rev-vdW-DF2 run on α-cristobalite SiO2(101) with 4.9 single silanols per nm², band of the bend of NH bonded to C and Hf (mixed with the rock of CH3 bonded to N; the higher in wavenumber of 2 such; one mode per cell) at the reacting site after the step O-HfCl3* + MeNH2 → O-HfCl2(NHMe)* + HCl (earlier: HfCl4 binds at O-H and loses Cl as HCl), 1.6 nm² cell (remark: such values missed their lab check in r2SCAN+rVV10; the product may have lower forms) finished: vibrational frequency in the harmonic approximation = 1313 1/cm